{"compound": "product complex of the gas-phase protolysis Ta(N(CH3)2)5 + CH3CH(CH3)OH → Ta(CH3CH(CH3)O)(N(CH3)2)4 + HN(CH3)2", "system": "singlet", "method": "ωB97X-D3(BJ)", "length of the Ta–N bond that is cleaved in the reaction [Å]": 2.46, "Ta–N Mayer BO (bond cleaved in the reaction)": 0.31, "length of the H–O bond that is cleaved in the reaction [Å]": 2.21, "H–O Mayer BO (bond cleaved in the reaction)": 0.00, "Ta-O internuclear distance for the bond formed in going from reactants to products [Å]": 1.98, "Mayer bond order of the Ta–O bond formed in the reaction": 0.93}